Calculated properties

Cu3HgI3 (#12) was studied in DD-r²SCANH with spin-orbit coupling, where its calculated energy band gap equals 3.3 eV.
Within HSE, silver dichloride (#2) is found to have a calculated energy band gap of 0.3 eV.
Within r²SCANh, cuspidine-type La4Ga2O9 is found to have a calculated energy band gap of 5.2 eV.
BaBiO(BO3) (#62) was studied in HSE, where its calculated energy band gap equals 5.0 eV.
VNiAs (#62) was studied in r²SCAN, where its calculated energy band gap equals 0.0 eV.
Within HSEsol, digallium tritelluride (#9) is found to have a calculated energy band gap of 1.3 eV. Experiment gives Ga2Te3 (sphalerite, F-43m) a band gap of 1.35 eV (298 K).
Mg2GaAsN4 (#31) was studied in HSE, where its calculated energy band gap equals 3.6 eV.
Within r²SCAN, V4AlSn (#65) is found to have a calculated energy band gap of 0.0 eV.